Calculated properties

Q: What does r²SCAN give for the Fe6Al2B (0001) surface [No. 189] (terminated by Fe3B over Fe3Al2)?
A: The work function is 3.78 eV.